First-principles data

| Compound | Space group | Case | Method | Valence band maximum below the vacuum level [eV] |
|---|---|---|---|---|
| CsHg2InSe4 | No. 23 | (010) surface plane, 12.6 Å slab | PBEsol | 5.70 |